Formula  Space group  Functional  Remark  Energy of mixing from BaAgO2 and BaAgS2 in the P4/mmm structure [meV/atom]
orthorhombic Ba2Ag2S3O  Fmmm, orthorhombic  GGA-PBEsol  doubtful: the cell and its end members may not have kept one structure  83.85